| Formula | Space group | Case | Theory | Remark | Result | expt. |
|---|---|---|---|---|---|---|
| TaMoS<sub>2</sub>Te<sub>2</sub> | P3m1, no. 156 | at 2 GPa | PBE+D3(BJ) | - | volume 20 Å³/atom | - |
| HfS<sub>2</sub> | - | two-dimensional (2D) nanosheet, +3% equibiaxial in-plane strain | MS2 | without LO-TO splitting | highest zone-center phonon 312 cm-1 | - |
| HgZrCO | P3m1 | - | HSE06@PBE | - | theoretical smallest direct gap 2.844 eV | - |
| TiTaAl6 | P4/mmm | - | PBE | - | volume 16 Å³/atom | - |
| Co<sub>4</sub>InZn | P-6m2, no. 187 | - | LDA | - | density of states within about 0.2 eV of the Fermi level 1.635 states/eV per atom; spin polarisation near the Fermi level -67.31 %; largest spin moment on one atom 1.380 μB | - |
| Cs<sub>2</sub>Au<sub>2</sub>Br<sub>5</sub>I | Fmm2, no. 42 | - | PBE+D3 | - | theoretical smallest direct gap 0.254 eV | - |
| simple cubic Si | - | - | r2SCAN+D3(BJ) | - | density of states within about 0.2 eV of the Fermi level 0.393 states/eV per atom; mean Fermi velocity 13.64 10⁵ m/s | - |
| AuSbTe<sub>2</sub> | R3m, no. 160 | - | r²SCAN | - | density of states within about 0.2 eV of the Fermi level 0.526 states/eV per atom; mean Fermi velocity 9.156 10⁵ m/s | - |
| PtCoOSe | R3m, no. 160 | - | PBE | - | mean Fermi velocity 3.152 10⁵ m/s | - |
| CuGaO2 | P3m1 | - | PBEsol | - | lattice constant a 3.182 Å; lattice constant c 5.422 Å; density 5.774 g/cm³; mean distance to the nearest neighbour 1.898 Å | CuGaO2 (R-3m): density 6.034 g/cm³ (X-ray) |
| Zn5S3Te2 | I4/mmm | - | PET-OMat-S (machine-learned potential) | - | volume 21 Å³/atom | - |
| MgB<sub>2</sub>ZrO<sub>6</sub> | R-3, no. 148 | -2.25% (0001) biaxial strain, out-of-plane dimension fixed | PET-OMat-S (machine-learned potential) | - | energy relative to the unstrained cell 13.27 meV/atom; mean in-plane stress, positive in tension -9.616 GPa | - |
| YLuAl2O6 | P-3m1, no. 164 | - | LDA | doubtful: it includes the strain energy of another functional's geometry | formation energy -3.6 eV/atom | - |
| KAgVF<sub>6</sub> | F-43m, no. 216 | with the lattice vectors of KNaVF<sub>6</sub> | PBEsol | - | theoretical band gap 0.0 eV | - |
| Pt<sub>2</sub>GaBi | Pmmn, no. 59 | - | SCAN | - | density of states within about 0.2 eV of the Fermi level 0.377 states/eV per atom | - |
| Be3ZnO4 | Amm2 | - | r²SCAN | - | theoretical smallest direct gap 4.108 eV | - |
| W<sub>3</sub>Ge<sub>2</sub>Si<sub>4</sub> | I4/mmm, no. 139 | - | revPBE | - | density of states within about 0.2 eV of the Fermi level 0.140 states/eV per atom | - |
| Cu<sub>2</sub>InScO<sub>4</sub> | P-31m, no. 162 | - | PBEsol | - | volume 13 Å³/atom | - |
| InSbSe<sub>2</sub>Te | R3m, no. 160 | - | PET-MAD-S 1.6+D3(BJ) (machine-learned potential) | - | volume 27 Å³/atom | - |
| Y<sub>2</sub>SnSiO<sub>7</sub> | Cm, no. 8 | - | MACE-MPA-0 (machine-learned potential) | - | formation energy -3.0 eV/atom | - |
| CsZn2Al2 | I4/mmm, no. 139 | - | PBEsol | - | density of states within about 0.2 eV of the Fermi level 0.606 states/eV per atom | - |
| GeSSe | - | two-dimensional (2D) nanosheet | LDA | doubtful | work function 6.1 eV | - |
| MnNiSiO<sub>4</sub> | Pnma, no. 62 | - | PBE+U | - | volume 11 Å³/atom | - |
| Pb<sub>3</sub>Si | R3m, no. 160 | - | optB86b-vdW | - | volume 36 Å³/atom | - |
| W<sub>2</sub>MoVS<sub>8</sub> | Pmm2, no. 25 | -1.5% (010) biaxial strain | PBE+D3(BJ) | - | lattice constant a 3.103 Å; lattice constant b 11.97 Å; lattice constant c 5.380 Å; density 6.409 g/cm³; mean distance to the nearest neighbour 2.368 Å; shortest distance from W to its first shell of neighbours 2.374 Å | - |
| Mg<sub>3</sub>Cd<sub>2</sub>O<sub>5</sub> | I4/mmm, no. 139 | +2.4% (100) biaxial strain, out-of-plane dimension fixed | PBE | doubtful | hole mass (harmonic mean over directions) 0.704 m_e | - |
| HfWN2 | Cm | - | r²SCAN | doubtful: it includes the strain energy of another functional's geometry | energy relative to the C2/m order 3.321 meV/atom | - |
| WMoO<sub>6</sub> | Imma, no. 74 | at 6 GPa | r²SCAN | - | lattice constant a 7.433 Å; lattice constant b 7.434 Å; lattice constant c 7.845 Å; density 5.758 g/cm³; mean distance to the nearest neighbour 1.805 Å; shortest distance from Mo to its first shell of neighbours 1.723 Å | - |
| Y<sub>2</sub>ScAlO<sub>6</sub> | P-6m2, no. 187 | at 1.5 GPa | PBEsol | without LO-TO splitting | highest zone-center phonon 834 cm-1 | - |
| CuBiOTe | P4/nmm, no. 129 | +0.5% (001) biaxial strain | PBE | - | volume 20 Å³/atom | - |
| Al<sub>2</sub>PSb | P-4m2, no. 115 | - | HSE06 | - | theoretical band gap 1.2 eV | - |
| GeSiO4 | C2221 | +3% biaxial strain in the (001) plane, other dimensions held | MACE-MPA-0 (machine-learned potential) | - | energy relative to the unstrained cell 5.155 meV/atom; mean in-plane stress, positive in tension 1.738 GPa | - |